Calculated properties

According to DFT (PBEsol), Cd2Hg2SSe3 [P3m1] (remark: without LO-TO splitting) has a highest optical phonon frequency at Γ of 265 cm⁻¹.

At the HSE06+D3(BJ) level, S4Se4TaW3 [Imm2] shows a mean atomic volume of 18.2 Å³ per atom.